With r2SCAN, we obtain for Zr10Al3As3 (P-62m) (on the lattice of Zr10Al3Sb3) a density of states within about 0.4 eV of the Fermi energy of 0.552 states/eV per atom.

With AM05, we obtain for C4Ge3Si6Zr (R3m) (remark: doubtful) a density of states within about 0.4 eV of the Fermi energy of 0.290 states/eV per atom.

Calculations on hexagonal CuSe (+2.4% (0001) biaxial strain) with LDA yield a density of states within about 0.4 eV of the Fermi energy of 0.361 states/eV per atom, an E(ε) − E(0) of 14.60 meV/atom and an avg. in-plane stress (+ = tension) of 4.939 GPa.

With PBE, we obtain for HfO8TiW2 (Pmmm) (-2.4% (010) biaxial strain) a density of states within about 0.4 eV of the Fermi energy of 0.561 states/eV per atom, an E(ε) − E(0) of 23.94 meV/atom and an avg. in-plane stress (+ = tension) of -14.25 GPa.